First-principles data

RbP3O8 [P-3] by DFT (r2SCAN) => conduction-band effective mass 0.62 mₑ
PuHgCsS3 [Cmcm] by r2SCAN+rVV10 => conduction-band effective mass 4.90 mₑ
GaMgCsBr4 [P21/m] by r2SCAN+rVV10 => conduction-band effective mass 0.86 mₑ
Sn2KCsO3 [R-3m] by r2SCAN+rVV10 => conduction-band effective mass 0.44 mₑ
KLa(NH2)4 [C2/c] by DFT (r2SCAN) => conduction-band effective mass 0.52 mₑ
AuLuBa2O6 [Fm-3m] by DFT (r2SCAN) => conduction-band effective mass 0.53 mₑ
TbTlNa2Cl6 [R3] by r2SCAN+rVV10 => conduction-band effective mass 4.20 mₑ
TaCoTe2 [P3m1] by r2SCAN+rVV10 => conduction-band effective mass 0.93 mₑ
NbGaCaO5 [C2/c] by DFT (r2SCAN) => conduction-band effective mass 1.00 mₑ
UBi2Rb2Se6 [C2/m] by r2SCAN+rVV10 => conduction-band effective mass 24.00 mₑ
Y2Mn2O7 [Fd-3m] by r2SCAN+U => conduction-band effective mass 1.00 mₑ
HoTl3Sb2Se6 [C2/m] by r2SCAN+rVV10 => conduction-band effective mass 0.22 mₑ
C13H10O5 [P-1] by r2SCAN+rVV10 => conduction-band effective mass 19.00 mₑ
C15H17ClO [P21] by r2SCAN+rVV10 => conduction-band effective mass 6.00 mₑ
Cs6AlSb3 [P21/m] by r2SCAN+rVV10 => conduction-band effective mass 0.55 mₑ
C10H28N32O8 [P-1] by r2SCAN+rVV10 => conduction-band effective mass 14.00 mₑ
Cu3NaTe2 [R-3m] by DFT (r2SCAN) => conduction-band effective mass 0.13 mₑ
SnCaF6 [P312] by DFT (r2SCAN) => conduction-band effective mass 0.74 mₑ
Na6TlF12 [R-3] by DFT (r2SCAN) => conduction-band effective mass 3.60 mₑ
C30H20Co2N6O8 [P-1] by r2SCAN+rVV10 => conduction-band effective mass 24.00 mₑ
K5Zr2F13 [C2/m] by DFT (r2SCAN) => conduction-band effective mass 11.00 mₑ
TlCdBrCl2 [Cmcm] by r2SCAN+rVV10 => conduction-band effective mass 0.96 mₑ
kalsilite AlKSiO4 [P31c] by DFT (r2SCAN) => conduction-band effective mass 0.51 mₑ
Rb3CeU2S6 [C2/m] by r2SCAN+rVV10 => conduction-band effective mass 0.38 mₑ
Zr7Ca2O16 [R-3] by DFT (r2SCAN) => conduction-band effective mass 4.20 mₑ
C24H34N4O6 [P-1] by r2SCAN+rVV10 => conduction-band effective mass 3.20 mₑ
ReC2O2I2 [R-3] by r2SCAN+rVV10 => conduction-band effective mass 3.50 mₑ
Na3In3SnO8 [R-3m] by DFT (r2SCAN) => conduction-band effective mass 0.33 mₑ
C5H7N5O6 [P-1] by r2SCAN+rVV10 => conduction-band effective mass 1.80 mₑ
Sr2CaP2O8 [R-3m] by DFT (r2SCAN) => conduction-band effective mass 0.55 mₑ
BiSr2Cs2P [P4mm] by r2SCAN+rVV10 => conduction-band effective mass 0.24 mₑ
OsSrNa2Cl8 [P2/m] by r2SCAN+rVV10 => conduction-band effective mass 48.00 mₑ